Computed values

When an O atom (of a hydroxyl; neighbours In at 2.28 Å (which has 6 O), In at 2.36 Å (6 O), In at 2.53 Å (4 O); H at 0.995 Å; 0.99 Å from the defect) at interstitial H (charge -1; as a hydroxyl; nearest metals In at 2.4 Å, In at 2.7 Å, In at 2.7 Å, In at 2.8 Å and Zn at 2.8 Å) in a-InZnO (In:Zn = 2:1) is calculated with HSE06 ΔSCF on r2SCAN geometries (remark: a learned potential made the glass; the structure isn't a minimum in HSE06; it may ionize in a larger cell; metals trap two of the electrons, and in HSE06 such forms are almost never as stable as charge +1; without the cell's charged background, about 0.2 eV higher per unit of positive charge), the E_B(O 1s) − ⟨E_B(O 1s, defect-free film)⟩ is 0.51 eV.
When an O atom (neighbours Zn at 1.95 Å (which has 4 O), Zn at 1.98 Å (4 O), Zn at 1.98 Å (4 O), Zn at 2.04 Å (4 O)) in amorphous indium gallium zinc oxide with an atomic ratio of In:Ga:Zn = 2:1:3 (quenched, defect-free, sample ID 4) is calculated with r2SCAN ΔSCF (remark: not checked against measurements; a learned potential made the glass), the E_B(O 1s) − ⟨E_B(O 1s, defect-free film)⟩ is 0.17 eV.
We ran PBEsol ΔSCF on r2SCAN+rVV10 geometries on a surface O atom (bonded to 2 La, and to Al of the adsorbate; 0.1 Å below the adsorbate-free surface's top heavy atom; one of 2 alike) beside the adsorbed product of the step O-H* + O-AlMeCl* → (O)2AlCl* + CH4 (earlier: AlMe2Cl monomer binds at O-H and loses Me as CH4) on hydroxylated hexagonal La2O3(0001), with 10.0 OH per nm² (coverage 0.83 per nm²) (remark: its lab check passed, but had no case like this; one of several forms of this termination; the surface is metastable, as it has a lower form; the substrate's O line converged slowly; the product may have lower forms; a little less sure, as it converged slowly) and found that its E_B(O 1s) − E_B(substrate O 1s) is 0.35 eV.
When an O atom (bonded to 3 Zr at 2.12 to 2.25 Å; 2.8 Å from the defect's centre; 4.2 Å into the amorphous ZrO2 from the interface) at an O vacancy (charge 0; 5.5 Å into the amorphous ZrO2 from the interface) in a stack of amorphous ZrO₂/amorphous Al₂O₃ heterostructure is calculated with PBEsol ΔSCF on HSE06 geometries (remark: atoms' shifts narrowly missed their lab check; one small model of the interface), the O 1s core-electron binding energy shift (ΔCEBE), zeroed at the interior average of the amorphous ZrO₂ film without the defect is -0.27 eV, the initial-state (IS) core-level shift ΔE_IS of O 1s, with the mean binding energy inside the defect-free amorphous ZrO₂ taken as zero is -0.11 eV and the final-state contribution to the O 1s core-level shift relative to the mean line inside defect-free amorphous ZrO₂ is -0.16 eV.
When an O atom (bonded to 3 Hf at 2.15 to 2.60 Å and 1 In at 2.18 Å; 2.3 Å from the defect's centre; 0.4 Å into the amorphous HfO2 from the interface) at an O vacancy (charge +2; at the interface) in a stack of amorphous HfO₂/amorphous In₂O₃ heterostructure is calculated with r2SCAN ΔSCF on HSE06 geometries (remark: atoms' shifts narrowly missed their lab check; one small model of the interface; includes a wider rearrangement of the stack; includes this model's interface dipole), the O 1s core-electron binding energy shift (ΔCEBE), zeroed at the interior average of the amorphous In₂O₃ film without the defect is 0.37 eV.
When an O atom (neighbours Ga at 1.83 Å (which has 4 O), Zn at 1.92 Å (4 O), Zn at 2.00 Å (3 O); 3.23 Å from the defect) at an O vacancy (charge 0; the missing O was bonded to 4 Zn; nearest metals Zn at 1.8 Å, Zn at 1.8 Å, Zn at 1.9 Å, Zn at 3.0 Å and Ga at 3.3 Å) in a-GaZnO (Ga:Zn = 1:1) is calculated with LAK ΔSCF on r2SCAN geometries (remark: not checked against measurements; a learned potential made the glass), the E_B(O 1s) − ⟨E_B(O 1s, defect-free film)⟩ is -0.72 eV.
When an O atom (in C5CrO5; bonded to C; 5.1 Å above the adsorbate-free surface's top heavy atom) of the adsorbed product of the step Cr(CO)6 → Cr(CO)5* + CO on NH₂/NH-terminated β-Si₃N₄(0001) with 6.0 NH₂ nm⁻² and 6.0 NH nm⁻² (adsorption density 0.67 nm⁻²) is calculated with HSE06 ΔSCF on r2SCAN+rVV10 geometries (remark: not checked against measurements; the product may have lower forms), the O 1s BE shift (reference: O attached to C in Cr(CO)₆ vapor) is -3.09 eV.
When a defect pair of an In substitutional on Hf and a C substitutional on O in monoclinic hafnium dioxide (charge +3, on the O site with 3 Hf at 2.04 to 2.14 Å, atom: O with 1 C at 1.40 Å and 2 Hf at 2.13 to 2.18 Å, 1.4 Å from the defect) is calculated with r2SCAN ΔSCF (remark: such values missed their lab check), the O 1s core-level shift relative to the same site in the perfect crystal is 2.44 eV, the O 1s binding energy minus its site-averaged value in the defect-free lattice is 2.19 eV, the O 1s initial-state CLS vs. the equivalent site in defect-free bulk is 2.12 eV and the screening contribution to the O 1s binding-energy shift with respect to the corresponding site in the pristine crystal is 0.32 eV.